BaIn4Bi2 [C2/m] was studied in r2SCAN, where its bulk modulus equals 29 GPa.